| formula | symmetry | case | method | remark | result |
|---|---|---|---|---|---|
| monoclinic V8CrMo3 | C2/m | - | GGA-PBEsol | - | ⟨d⟩ from the Mo site to its 8 NNs 2.603 angstrom |
| rhombohedral PbSb2S4 | R-3m | - | r2SCAN+rVV10 | - | directionally averaged hole effective mass (harmonic mean) 1.037 m_e; Voigt–Reuss–Hill shear modulus 23.74 GPa; E_Hill 59.43 GPa; single-crystal elastic constant C11 95.83 GPa; single-crystal elastic constant C12 30.80 GPa |
| triclinic BSeS | P-1 | - | HSE06+D3 | - | theoretical lowest direct bandgap 3.155 eV; Voigt–Reuss–Hill shear modulus 6.16 GPa; E_Hill 15.32 GPa; Poisson's ratio (Voigt–Reuss–Hill average) 0.244 |
| monoclinic LiCe2OsO6 | P21/c | - | GGA-PBEsol | - | volume 11.4 A^3/atom |
| LaCrN2 | P3121 | - | MACE-MPA-0 (machine-learned potential) | without LO-TO splitting | ω_max(Γ) 598 1/cm |
| GaVS4 | Pnc2 | - | GGA-PBEsol | - | DOS within ~0.4 eV of E_F 0.446 states/eV per atom; Voigt–Reuss–Hill shear modulus 40.08 GPa; E_Hill 104.5 GPa; Poisson's ratio (Voigt–Reuss–Hill average) 0.304; longitudinal wave speed c_L in a polycrystal 5.956 km s⁻¹; S-wave velocity of the polycrystalline material 3.163 km s⁻¹ |
| monoclinic Cu4ScInAl2S4Se4 | C2 | +2% biaxial strain parallel to (100) | r²SCAN | - | theoretical energy band gap 1.21 eV |
| monoclinic In2Ga4AsPSb4 | Cm | lattice parameters set to In2Al4AsPSb4 values | r²SCAN | - | theoretical energy band gap 0.00 eV |
| orthorhombic CCl2F2 | Fdd2 | - | TM | - | theoretical lowest direct bandgap 5.874 eV |
| monoclinic Lu2NbVO8 | C2 | - | GGA-PBEsol | - | lattice parameter a 7.058 angstrom; lattice constant b 10.84 angstrom; c-axis length 5.007 angstrom; ρ 7.463 g/cc; ⟨d_NN⟩ 1.876 angstrom; lattice angle β of the conventional cell 133.8 ° |
| tetragonal Co4CuAl5 | P4/mmm | - | PET-OMat-S (machine-learned potential) | without LO-TO splitting | ω_max(Γ) 389 1/cm |
| tetragonal SrAu3Pb | P4/nmm | - | SevenNet-0 (machine-learned potential) | - | volume 26.0 A^3/atom |
| trigonal V2TiSi2C5 | P3m1 | - | r²SCAN | - | volume 11.3 A^3/atom |
| orthorhombic C8O4Te2 | Pnnm | +1% biaxial strain parallel to (001) | HSE06+D3 | - | theoretical energy band gap 1.66 eV |
| orthorhombic CrRh | Amm2 | - | r²SCAN | - | bulk elastic modulus 277 GPa |
| CaSnC2O6 | R-3 | +3% biaxial strain in the (0001) plane, other dimensions held | HSE | - | ⟨d_NN⟩ 1.535 angstrom; smallest first-neighbour distance of oxygen 1.291 angstrom; longest O bond length in the first coordination shell 1.291 angstrom |